optB88-vdW//rev-vdW-DF2 predicts that the reaction CHC(C)OH* → CHC(C)O* + H* on Ir(100) (remark: not checked against measurements) has a reaction energy at infinite separation of the adsorbed species of -0.08 eV. LAK on r2SCAN geometries predicts that a Zn atom (bonded to 4 O at 1.97 to 2.09 Å) in amorphous Ga-Zn oxide (Ga:Zn = 1:5) (defect-free, quenched sample 4) (remark: such values missed their lab check; a learned potential made the glass; the sign means little, as η is near 1) has a QCC C_Q for Zn-67 of -17.7 MHz. r2SCAN with HSE06 band edges predicts that a silver-on-hafnium substitution in ordered Hf0.5Zr0.5O2 [Cmmm] (chemical potentials referenced to the elemental phases) (remark: not checked against measurements) has a formation energy with the Fermi level at midgap of 10.85 eV and a preferred defect charge q with the electron chemical potential at mid-gap of -3 e. DFT (LDA) predicts that (Be, Ge)-codoped w-GaN with Be on 4.17% and Ge on 4.17% of cation sites (stress-free, Ga44Be2Ge2N48 SQS supercell, one configuration, monodomain) (remark: the same calculation in r2SCAN+rVV10 missed its lab check) has a piezo coefficient d33 of 2.6 pm/V, a piezo coefficient d31 of -1.4 pm/V, a piezo coefficient d15 of -3.1 pm/V and a clamped-film piezoelectric coefficient d33,f along c of 1.89 pm/V. PBE0-D3(BJ)//ωB97X-D3(BJ) predicts that gaseous CoCp(PMe3) (name: (cyclopentadienyl)(trimethylphosphine)cobalt) (remark: not checked against measurements) has an ionization energy without geometry relaxation of 5.88 eV and an adiabatic IE of 5.71 eV. DFT-PBEsol gives the band of the antisymmetric Mo-O stretch of O bonded to Mo (one mode per cell) at the reacting site after the step O-H* + MoO2Cl2 → O-MoO2Cl* + HCl on Si0.5Ge0.5(100), with OH on each dimer's Si and H on its Ge, on alternate sides of the row (1.2 nm² cell) (remark: one random arrangement of the alloy; the product may have lower forms) an average length of the stretching bonds of 1.703 Å. TASK gives an interstitial O atom near the interface of Al2O3 with GaN(0001) (2.2 Å into the GaN from interface 1, the Ga face, (0001), of GaN against Al2O3, bonded to 4 Ga at charge +2, bonded to 3 Ga at charge -2) (remark: one site in one model; includes a wider rearrangement of the stack; the defect moves or rebonds away from this site; its depth differs with its charge; the same calculation in HSE06 missed its lab check) an energy of the +2/+1 transition level relative to the valence-band edge of GaN of 0.58 eV and an energy of the +1/0 transition level relative to the valence-band edge of GaN of 1.58 eV. r2SCAN+rVV10 on rev-vdW-DF2 geometries gives an ordered monolayer of the carboxylic acid C12H24O2 (R-COOH → RCOO* + H*, R = undecyl, H* on a surface anion) on bare rutile SnO2(110) (remark: not checked against measurements; sensitive to the slab's thickness; a small difference, which magnifies errors) an incremental reaction energy per added molecule (2.33 → 3.11 nm⁻², negative if exothermic) of -2.5 eV. RPBE on r2SCAN geometries predicts that dissolved Ta in NbSi2 [P6222] (rich limits set by the pure elements or spontaneous vacancies, ignoring other compounds) (remark: the same calculation in r2SCAN missed its lab check; this route is in doubt) has an equilibrium activation energy for diffusion by the Nb vacancy mechanism, relative to its most stable site (Nb-rich limit) of 8.33 eV and an equilibrium activation energy Q for diffusion via Nb vacancies in the Si-rich limit, measured from its lowest-energy site of 6.75 eV. rev-vdW-DF2 predicts that adsorbed SiH2 on the Ni-terminated δ-phase Ni2Si(100) slab (lattice parameters b < a < c) with a preadsorbed PF3 coverage of 2.9 nm⁻² (simulation cell of 1.05 nm² in the surface plane) (remark: this method missed its lab check on clean surfaces; the layer rearranges into a higher form than its reference, and a lower one may exist) has a formation energy with SiH4(g) and H2(g) as reference states of -1.03 eV and a ΔE_ads relative to the clean surface (positive = weaker adsorption) of 0.20 eV. PBEsol on rescaled r2SCAN geometries gives a freestanding (110) thin film (t = 1.3 nm) of scandium trialuminide (Al3Sc) [Pm-3m] (conduction along [001] at 300 K, ordered array of 4.2 nitrogen adatoms per nm² on the upper face of 9 atomic layers ending in aluminum on both sides) (remark: not checked against measurements) a G_ball/W of 7.93 G₀/nm, a specific ballistic conductance G_b/A of 0.474 ×10¹⁵ S/m², a ratio of ballistic conductance per cross-sectional area to that of the bulk of 0.811, an electrical conductivity normalized to the bulk value for the same constant relaxation time of 0.504 and a fraction of the adsorbate-free film's ballistic conductance along the same lattice direction of 0.758. DFT-r2SCAN predicts that an O atom (bonded to 2 In and 2 Ga; 3.39 Å from the defect) at an O vacancy with one H 3.5 Å away (charge -1; as H on metal; the missing O was bonded to 2 In and 1 Zn; the metals nearest to the vacant site are In at 1.6 Å, Zn at 1.7 Å, Zn at 1.8 Å, In at 3.6 Å and Zn at 4.0 Å) in amorphous mixed oxide of indium, gallium and zinc in the atomic proportions 2:1:2 (remark: not checked against measurements; a learned potential made the glass; metals trap two of the electrons, and in HSE06 such forms are almost never as stable as charge +1; without the cell's charged background, about 0.2 eV higher per unit of positive charge; with the core hole its sign may differ) has an initial-state O 1s binding energy relative to the average for oxygen in the defect-free film of 0.15 eV and an initial-state O 1s core-level binding energy shift relative to the same atom in the defect-free structure of -0.18 eV.